Compound & Case & Functional & Remark & Result \\
\hline
the reaction SiCl2CH3* → SiClCH3* + Cl* on Ni/Si-terminated NiSi(010) (axes b < a < c) & - & optB88-vdW//rev-vdW-DF2 & the same calculation in rev-vdW-DF2 missed its lab check & activation barrier from the adsorbed reactant 0.37 eV \\
reaction Ru(acac)3* → Ru(CH3C(O)CC(CH3)O)(acac)2* + H* on Al-terminated RuAl(100) precovered with 14.9 Al per nm² & 1.61 nm² cell, acac: acetylacetonate & RPBE//rev-vdW-DF2 & the barrier may be far too high, as the path may not begin at the reactant's lowest pose; the layer is metastable; the barrier may be too low, as DFT didn't follow the whole path & activation barrier from the adsorbed reactant 1.52 eV; energy of the transition state relative to the gas-phase reactant 0.73 eV \\
surface step Al(CH$_{3}$)$_{3}$Cl* → Al(CH$_{3}$)$_{2}$Cl* + CH$_{3}$* on Al-terminated ZrAl$_{3}$(110) with the D0₂₃ structure & - & optB88-vdW//rev-vdW-DF2 & the same calculation in rev-vdW-DF2 missed its lab check & activation barrier from the adsorbed reactant 0.34 eV \\
reaction Ru(EtCp)(dmpd)* → Ru(CH3C(CH)CHC(CH2)CH3)(EtCp)* + H* on Ru(10-15) precovered with 5.9 CO per nm² & 1.69 nm² cell, dmpd: 2,4-dimethylpentadienyl & RPBE//rev-vdW-DF2 & the barrier may be too high, as the path starts above the reactants' lowest state; the reactant is unbound in this method, so this means little; the top lies below the separated reactants or products & activation barrier from the adsorbed reactant -0.57 eV \\
SiH(CH$_{3}$)$_{3}$* → SiH(CH$_{3}$)$_{2}$* + CH$_{3}$* on Mo(110) precovered with 10.7 O atoms/nm² & 1.12 nm² surface supercell & RPBE//rev-vdW-DF2 & the layer has a lower arrangement that the search missed; a lower path, on which other bonds change too, may exist; further bonds break past the saddle & activation barrier from the adsorbed reactant 2.33 eV; energy of the transition state relative to the gas-phase reactant 2.21 eV \\
WOCl$_{4}$(ads) → WOCl$_{3}$(ads) + Cl(ads) on WSi$_{2}$(112) (tetragonal, Si termination, W precoverage 18.5 nm⁻²) & 1.24 nm² surface supercell & r2SCAN+rVV10//rev-vdW-DF2 & the same calculation in rev-vdW-DF2 missed its lab check on clean surfaces' barriers; an adsorbed state may be short-lived; it may split as it lands; the layer is metastable; further bonds break past the saddle & activation barrier from the adsorbed reactant 0.02 eV \\
the reaction cyclo[CH(CH3)CH2CH2CH2CH2]* → cyclo[C(CH3)CH2CH2CH2CH2]* + H* on Si-terminated HfSi(210) (axes b < c < a) & - & optB88-vdW//rev-vdW-DF2 & the same calculation in rev-vdW-DF2 missed its lab check & activation barrier from the adsorbed reactant 1.13 eV; energy of the transition state relative to the gas-phase reactant 0.37 eV \\
reaction Ta(NH2)Cp(CO)2* → TaCp(CO)2* + NH2* on N-terminated ε-TaN(10-11) & - & RPBE//rev-vdW-DF2 & further bonds break past the saddle & activation barrier from the adsorbed reactant 0.43 eV \\
CH$_{3}$CH$_{2}$I* → CH$_{3}$CHI* + H* on Rh(111) precovered with 3.0 CH$_{2}$CHCH$_{2}$/nm² & 1.01 nm² surface supercell & rev-vdW-DF2 & this method missed its lab check on clean surfaces' barriers; the barrier may be too high, as the path starts above the reactants' lowest state & activation barrier from the adsorbed reactant 0.98 eV \\
the reaction Ti(CH3)Cl3* → Ti(CH2)Cl3* + H* on Si-terminated C54-TiSi2(111) precovered with 3.7 N(CH3)2 per nm² & 1.36 nm² cell & rev-vdW-DF2 & this method missed its lab check on clean surfaces' barriers; the barrier may be far too high, as the path may not begin at the reactant's lowest pose & activation barrier from the adsorbed reactant 1.34 eV; energy of the transition state relative to the gas-phase reactant 0.79 eV \\
the reaction SiH2I2* → SiH2I* + I* on Si-terminated PtSi(011) (axes b < a < c) precovered with 17.7 Pt per nm² & 1.58 nm² cell & rev-vdW-DF2 & this method missed its lab check on clean surfaces' barriers; an adsorbed state may be short-lived; it may split as it lands; the saddle is mainly another motion than the bond's breaking; further bonds break past the saddle & activation barrier from the adsorbed reactant 0.14 eV \\
CH$_{2}$CCH* → CH$_{2}$* + CHC* on Al-terminated NiAl(100) & - & optB88-vdW//rev-vdW-DF2 & the same calculation in rev-vdW-DF2 missed its lab check & activation barrier from the adsorbed reactant 1.86 eV \\